DFT results

Compound	System	Method	Remark	ΔΔE_ads vs. clean surface (positive = weaker binding) [eV]
OH on Ir(211) at an initial Cp coverage of 1.6 nm⁻²	1.82 nm² cell	r2SCAN+rVV10//rev-vdW-DF2	the same calculation in rev-vdW-DF2 missed its lab check on clean surfaces; the clean surface's cell may differ in width	0.11
Si3H8 adsorbed on Ni/Si-terminated NiSi(111) precovered with 1.9 acac per nm²	1.54 nm² cell, acac: acetylacetonate	RPBE//rev-vdW-DF2	the same calculation in rev-vdW-DF2 missed its lab check on clean surfaces; an adsorbed state may be short-lived; the clean surface's cell may differ in width	0.22